| Formula | System | Method | Remark | Result |
|---|---|---|---|---|
| amorphous InGaZnO4 of low density (5.53 g/cm³) | Zn atom (bonded to 4 O; 3.72 Å from the defect) at interstitial H (charge -1; as H on metal; nearest metals Zn at 1.6 Å, Zn at 1.7 Å, In at 2.3 Å, Ga at 3.3 Å and Zn at 3.5 Å) | LAK on r2SCAN geometries | such values missed their lab check; a learned potential made the glass; usually not the lowest form at this charge | quadrupole coupling C_Q of ⁶⁷Zn 29.8 MHz |
| amorphous In-Zn-O with In:Zn = 1:3 | Zn atom (bonded to 5 O at 1.94 to 2.47 Å), melt-quench model no. 3, without defects | LAK on r2SCAN geometries | such values missed their lab check; a learned potential made the glass | quadrupole coupling C_Q of ⁶⁷Zn -15.7 MHz |
| amorphous In-Ga-Zn oxide (In:Ga:Zn = 4:2:3) | Zn atom (bonded to 4 O at 1.90 to 2.24 Å), defect-free, quenched sample 6 | LAK on r2SCAN geometries | such values missed their lab check; a learned potential made the glass; the sign means little, as η is near 1 | quadrupole coupling C_Q of ⁶⁷Zn 31.0 MHz |
| amorphous In-Ga-Zn-O (In:Ga:Zn = 5:1:3) | Zn atom (bonded to 3 O; to 4 O without the defect; 1.77 Å from the defect) at an O vacancy (charge 0; the missing O was bonded to 2 In and 2 Zn; nearest metals In at 1.4 Å, Zn at 1.8 Å, Zn at 2.6 Å, In at 2.6 Å and Zn at 3.1 Å) | HSE06 on r2SCAN geometries | such values missed their lab check; a learned potential made the glass | quadrupole coupling C_Q of ⁶⁷Zn -6.9 MHz |
| amorphous In-Zn-O with In:Zn = 1:2 | Zn atom (bonded to 4 O at 1.90 to 2.05 Å), melt-quench model no. 1, without defects | HSE06 on r2SCAN geometries | such values missed their lab check; a learned potential made the glass | quadrupole coupling C_Q of ⁶⁷Zn -29.2 MHz |
| amorphous In-Ga-Zn oxide (In:Ga:Zn = 1:1:2) | Zn atom (bonded to 5 O; 3.98 Å from the defect) at interstitial H (charge -1; as H on metal; nearest metals Zn at 1.7 Å, Ga at 1.7 Å, Zn at 2.9 Å, Zn at 3.0 Å and In at 3.3 Å) | LAK on r2SCAN geometries | such values missed their lab check; a learned potential made the glass; usually not the lowest form at this charge; includes a lasting rearrangement of the glass | quadrupole coupling C_Q of ⁶⁷Zn 17.7 MHz |
| amorphous Ga-Zn oxide (Ga:Zn = 1:1) | Zn atom (with a share of the trapped electrons; neighbours O at 2.01, 2.20 and 2.27 Å; nearest metal Zn at 2.49 Å; 2.59 Å from the defect) at interstitial H (charge -1; as a hydroxyl; nearest metals Zn at 2.5 Å, Ga at 2.6 Å, Zn at 2.6 Å, Zn at 2.6 Å and Zn at 2.6 Å) | LAK on r2SCAN geometries | such values missed their lab check; a learned potential made the glass; it may ionize in a larger cell; metals trap two of the electrons, and in HSE06 such forms are almost never as stable as charge +1; includes a lasting rearrangement of the glass; the sign means little, as η is near 1 | quadrupole coupling C_Q of ⁶⁷Zn 21.0 MHz; field-gradient asymmetry η 0.94 |
| amorphous In-Ga-Zn-O (In:Ga:Zn = 5:1:6) | Zn atom (bonded to 4 O; 3.50 Å from the defect) at an O vacancy (charge 0; the missing O was bonded to 2 In and 2 Zn; nearest metals Zn at 2.1 Å, In at 2.3 Å, Zn at 2.3 Å, In at 2.5 Å and Zn at 2.9 Å) | r2SCAN meta-GGA | such values missed their lab check; a learned potential made the glass; it may ionize in a larger cell | quadrupole coupling C_Q of ⁶⁷Zn 23.7 MHz; field-gradient asymmetry η 0.63 |
| amorphous In-Zn-O with In:Zn = 1:1 | Zn atom (bonded to 4 O and 1 H; to 4 O without the defect; 1.74 Å from the defect) at an O vacancy holding one H (charge -1; as H on metal; the missing O was bonded to 1 In and 3 Zn; nearest metals Zn at 1.8 Å, Zn at 2.1 Å, In at 2.2 Å, Zn at 2.4 Å and Zn at 3.3 Å) | LAK on r2SCAN geometries | such values missed their lab check; a learned potential made the glass; it may ionize in a larger cell; metals trap two of the electrons, and in HSE06 such forms are almost never as stable as charge +1 | quadrupole coupling C_Q of ⁶⁷Zn 15.4 MHz |
| amorphous In-Ga-Zn-O (In:Ga:Zn = 3:1:2) | Zn atom (bonded to 3 O; to 4 O without the defect; 1.84 Å from the defect) at an O vacancy (charge 0; the missing O was bonded to 1 In, 1 Ga and 2 Zn; nearest metals In at 1.4 Å, Zn at 1.8 Å, Zn at 2.6 Å, Ga at 3.0 Å and Ga at 3.6 Å) | LAK on r2SCAN geometries | such values missed their lab check; a learned potential made the glass | quadrupole coupling C_Q of ⁶⁷Zn 10.2 MHz |
| amorphous In-Ga-Zn oxide (In:Ga:Zn = 2:1:1) | Zn atom (bonded to 4 O; 3.21 Å from the defect) at an O vacancy (charge 0; the missing O was bonded to 1 In and 2 Ga; nearest metals Ga at 1.6 Å, Ga at 1.6 Å, In at 2.1 Å, Zn at 3.2 Å and In at 3.2 Å) | r2SCAN meta-GGA | such values missed their lab check; a learned potential made the glass; the sign means little, as η is near 1 | quadrupole coupling C_Q of ⁶⁷Zn -26.1 MHz; field-gradient asymmetry η 0.95 |
| amorphous In-Zn-O with In:Zn = 1:5 | Zn atom (bonded to 4 O; to 5 O without the defect; 3.64 Å from the defect) at an O vacancy (charge 0; the missing O was bonded to 3 In and 2 Zn; nearest metals In at 1.5 Å, Zn at 2.2 Å, Zn at 2.3 Å, In at 2.6 Å and In at 2.6 Å) | r2SCAN meta-GGA | such values missed their lab check; a learned potential made the glass | quadrupole coupling C_Q of ⁶⁷Zn 26.7 MHz; field-gradient asymmetry η 0.67 |
| amorphous In-Ga-Zn-O (In:Ga:Zn = 1:3:6) | Zn atom (bonded to 6 O at 2.00 to 2.48 Å), melt-quench model no. 4, without defects | LAK on r2SCAN geometries | such values missed their lab check; a learned potential made the glass | quadrupole coupling C_Q of ⁶⁷Zn -17.3 MHz |
| amorphous Ga-Zn-O with Ga:Zn = 1:2 | Zn atom (neighbours O at 1.94, 1.97, 2.03 and 2.15 Å; nearest metal Zn at 2.72 Å; 3.2 Å from the defect) at an O vacancy (charge +2; the missing O was bonded to 4 Zn; nearest metals Zn at 2.2 Å, Zn at 2.6 Å, Zn at 3.0 Å, Ga at 3.1 Å and Zn at 3.2 Å) | r2SCAN meta-GGA | such values missed their lab check; a learned potential made the glass | quadrupole coupling C_Q of ⁶⁷Zn 18.5 MHz; field-gradient asymmetry η 0.47 |
| amorphous Ga-Zn oxide (Ga:Zn = 1:5) | Zn atom (bonded to 4 O at 1.95 to 2.04 Å), defect-free, quenched sample 1 | HSE06 on r2SCAN geometries | such values missed their lab check; a learned potential made the glass | quadrupole coupling C_Q of ⁶⁷Zn 15.0 MHz |
| amorphous In-Ga-Zn-O (In:Ga:Zn = 2:2:1) | Zn atom (bonded to 4 O; 2.22 Å from the defect) at interstitial H (charge -1; as a hydroxyl; nearest metals Zn at 2.2 Å, In at 2.5 Å, In at 2.6 Å, Ga at 2.7 Å and Zn at 2.7 Å) | r2SCAN meta-GGA | such values missed their lab check; a learned potential made the glass; metals trap two of the electrons, and in HSE06 such forms are almost never as stable as charge +1; includes a lasting rearrangement of the glass | quadrupole coupling C_Q of ⁶⁷Zn -22.8 MHz; field-gradient asymmetry η 0.45 |
| amorphous Ga-Zn-O with Ga:Zn = 2:1 | Zn atom (bonded to 5 O; 3.73 Å from the defect) at an O vacancy holding one H (charge -1; as H on metal; the missing O was bonded to 2 Ga and 1 Zn; nearest metals Ga at 1.3 Å, Ga at 2.0 Å, Zn at 2.1 Å, Ga at 3.1 Å and Ga at 3.3 Å) | r2SCAN meta-GGA | such values missed their lab check; a learned potential made the glass; metals trap two of the electrons, and in HSE06 such forms are almost never as stable as charge +1 | quadrupole coupling C_Q of ⁶⁷Zn 25.7 MHz; field-gradient asymmetry η 0.49 |
| amorphous In-Ga-Zn-O (In:Ga:Zn = 4:1:1) | Zn atom (bonded to 4 O; 3.97 Å from the defect) at an O vacancy (charge +2; the missing O was bonded to 1 In, 1 Ga and 2 Zn; nearest metals In at 2.3 Å, Zn at 2.4 Å, Zn at 2.5 Å, Ga at 3.1 Å and Zn at 3.2 Å) | r2SCAN meta-GGA | such values missed their lab check; a learned potential made the glass; includes a lasting rearrangement of the glass | quadrupole coupling C_Q of ⁶⁷Zn 14.6 MHz; field-gradient asymmetry η 0.35 |